DFT results

With HSE06, we obtain for the silicon-silicon pair (Si(Hf)–Si(Hf)) in HfZrO4 (Pc) (polar orthorhombic phase, Hf and Zr in alternate (001) planes, charge +1, spin 1/2, about C1 symmetry, nucleus: Zr with 7 O at 2.05 to 2.66 Å, 2.66 Å from the atom with the most spin) (remark: a lower, rearranged state exists; the isotropic part is numerically unsure by about 3 MHz; the isotropic part lacks core polarization) a smallest-magnitude principal value of the ⁹¹Zr hyperfine tensor of 2.59 MHz, a ⁹¹Zr principal hyperfine coupling constant of intermediate magnitude of 2.66 MHz and a ⁹¹Zr principal hyperfine coupling constant of largest magnitude of 3.11 MHz.
Calculations on Y on Zr's site in monoclinic ZrO2 (P21/c) (charge +1, spin 1, about C1 symmetry, nucleus: Zr with 7 O at 2.09 to 2.17 Å, 2.17 Å from the atom with the most spin) with HSE06 (remark: a lower, rearranged state exists; the isotropic part is numerically unsure by about 3 MHz; the isotropic part lacks core polarization) yield a smallest-magnitude principal value of the ⁹¹Zr hyperfine tensor of 12.5 MHz, a ⁹¹Zr principal hyperfine coupling constant of intermediate magnitude of 12.8 MHz and a ⁹¹Zr principal hyperfine coupling constant of largest magnitude of 13.3 MHz.